DFT results

monoclinic ScGa2AlN4 (space group Pm) | mBJ | computed min. direct gap: 3.631 eV
rhombohedral ordered Sc0.8Ga0.2N (space group R-3m), fixed Sc4InN5 cell | DFT-LDA | computed band gap: 0.31 eV
tetragonal Cs2PbSnI6 (space group P4/mmm) | DFT (PBE) | cell volume per atom: 51.4 Å^3/atom
trigonal Cd3SSe2 (space group P-3m1) | CHGNet 0.3.0 (machine-learned potential) (remark: without LO-TO splitting) | highest-frequency Γ mode without LO–TO splitting: 122 cm-1
Pb2HgTe3 (space group Imm2) | DFT (PBE) | formation enthalpy: -0.26 eV per atom
tetragonal Pb3SnRu2O9 (space group P4/mmm) | vdW-DF2 | computed band gap: 0.00 eV
orthorhombic BaSrHfSnO6 (space group Pmmm), under uniaxial strain of -1.6% in the [010] direction | HSE06@PBE | computed min. direct gap: 5.478 eV
Al2PSb (space group P3m1), -1% uniaxial strain along [11-20] | r2SCAN meta-GGA | CBM effective mass: 0.18 m_0
rhombohedral Au4C3 (space group R-3m), under 5 GPa | DFT (PBE) | DOS within ~0.2 eV of E_F: 0.422 states/eV per atom
tetragonal Mg2CdPbO4 (space group P4mm) | rev-vdW-DF2 | formation enthalpy: -1.71 eV per atom
CdI2-type manganese diiodide, under 6 GPa | rev-vdW-DF2 (remark: not the ground state) | unit-cell edge length a: 3.908 angstrom | c lattice constant: 6.263 angstrom | calculated density: 6.190 g/cc | average nearest-neighbor distance: 2.800 angstrom | shortest bond length from I to its first coordination sphere: 2.800 angstrom | maximum first-shell bond length around iodine: 2.800 angstrom; vs measured: MnI2 (CdI2 type, P-3m1) at ambient pressure: a = 4.17 Å; MnI2 (P-3m1) at ambient pressure: density = 5.01 g/cm³
monoclinic PbGe3 (space group Cm) | r2SCAN meta-GGA (remark: doubtful: it includes the strain energy of another functional's geometry) | formation enthalpy: 0.16 eV per atom
rhombohedral NiClI (space group R3m), under 2 GPa | PBE+D3(BJ) | unit-cell edge length a: 3.654 angstrom | c lattice constant: 17.36 angstrom | calculated density: 5.486 g/cc | average nearest-neighbor distance: 2.509 angstrom | shortest bond length from I to its first coordination sphere: 2.632 angstrom | maximum first-shell bond length around iodine: 2.632 angstrom
NaCl-type silver monofluoride, +1% biaxial strain parallel to (110), zero out-of-plane strain | DFT (PBE) | ⟨v_F⟩: 2.085 10⁵ m/s
tetragonal SrSc2HfO6 (space group P4/mmm) | SevenNet-0 (machine-learned potential) | cell volume per atom: 12.8 Å^3/atom
trigonal CSiO4 (space group P321) | r2SCAN meta-GGA | formation enthalpy: -1.78 eV per atom
SiGe (space group C2/c), at 1 GPa | DFT (PBEsol) | hole effective mass (harmonic mean over directions): 0.152 m_0
cubic MgHgF3 (space group Pm-3m) | DFT (PBEsol) | DOS within ~0.2 eV of E_F: 0.416 states/eV per atom
tetragonal manganese(II) selenide (space group I-4m2), +2% biaxial strain parallel to (110), zero out-of-plane strain | DFT (PBE) | highest spin magnetic moment among all atomic sites: 4.066 Bohr magnetons | E(ε) − E(0): 5.552 meV atom⁻¹ | mean biaxial stress (tension positive): 1.891 GPa
rhombohedral CuTaO3 (space group R-3c) | vdW-DF-C09 | Debye temperature Θ_D from the average sound velocity: 428.2 K
hexagonal WSeTe (space group P63mc), -0.75% (0001) biaxial strain | HSE06 hybrid DFT | computed min. direct gap: 1.932 eV
triclinic NaHZnP2O7 (space group P-1) | DFT (PBE) (remark: doubtful) | hole effective mass (harmonic mean over directions): 3.726 m_0
monoclinic BaCaSn2O6 (space group Pm) | DFT (PBEsol) | computed band gap: 1.04 eV
indium monochloride, free-standing 2D crystal | DFT (PBE) | ionization potential (IP): 5.24 eV